DFT results

PBEsol on HSE06 geometries predicts that B on Al's site next to B on Al's site in wurtzite AlN in P63mc (charge -1, spin 1/2, about C1 symmetry, nucleus: Al with 4 N at 1.90 to 1.96 Å, 3.06 Å from the atom with the most spin) (remark: this charge is never the stable one; the isotropic part lacks core polarization) has an isotropic ²⁷Al hyperfine coupling a of 35.9 MHz and an axial ²⁷Al hyperfine coupling b (A∥ = a + 2b) of 1.70 MHz. DD-PBE0 on HSE06 geometries predicts that a tantalum dopant on an aluminum site in alpha-alumina (charge -1, spin 3/2, about C3 symmetry, nucleus: Al with 6 O at 1.81 to 1.98 Å, 3.55 Å from the atom with the most spin, mean of 3 alike) (remark: the isotropic part lacks core polarization) has an isotropic ²⁷Al hyperfine coupling a of 7.54 MHz and an axial ²⁷Al hyperfine coupling b (A∥ = a + 2b) of 0.57 MHz.